formula & space group & method & remark & energy of mixing ΔE_mix (reference states: Ag4AlGa and Pt4AlGa, both in space group Pmc21) [meV per atom] \\
\hline
AgPt3AlGa & #26 & HISS+SOC & doubtful: it includes the strain energy of another functional's geometry & -66.62 \\